DFT results

Mg2SbO2(AsO4) (space group Cmcm) by r2SCAN -> wavenumber of the highest-lying longitudinal polar phonon 989 cm⁻¹
Ti$_2$VO$_5$ (space group C2/c) by r²SCAN+U and PBEsol+U -> wavenumber of the highest-lying longitudinal polar phonon 773 cm⁻¹
KBe$_2$B$_3$O$_7$ (space group C2/c) by r2SCAN -> wavenumber of the highest-lying longitudinal polar phonon 1528 cm⁻¹
Ca$_2$V(PO$_4$)(P$_2$O$_7$) (space group P2$_1$/c) by r²SCAN+U and HSE06 -> wavenumber of the highest-lying longitudinal polar phonon 1245 cm⁻¹
ZnMnGa$_4$S$_8$ (space group C2) by r²SCAN and HSE06 -> wavenumber of the highest-lying longitudinal polar phonon 393 cm⁻¹
Li$_4$SrP$_2$ (space group R-3m) by r2SCAN -> wavenumber of the highest-lying longitudinal polar phonon 475 cm⁻¹
Rb$_2$Ti(IO$_3$)$_6$ (space group R-3) by r2SCAN -> wavenumber of the highest-lying longitudinal polar phonon 833 cm⁻¹
AgBSe$_2$ (space group I-42d) by r2SCAN -> wavenumber of the highest-lying longitudinal polar phonon 596 cm⁻¹
K6CuSi2O8 (space group P-1) by r²SCAN and HSE06 -> wavenumber of the highest-lying longitudinal polar phonon 993 cm⁻¹
Bi3O3(AsO4) (space group R3m) by r2SCAN -> wavenumber of the highest-lying longitudinal polar phonon 791 cm⁻¹
SrRuIrO$_6$ (space group P312) by r²SCAN and HSE06 -> wavenumber of the highest-lying longitudinal polar phonon 687 cm⁻¹
MnHfO$_4$ (space group P2/c) by r²SCAN+U and HSE06 -> wavenumber of the highest-lying longitudinal polar phonon 778 cm⁻¹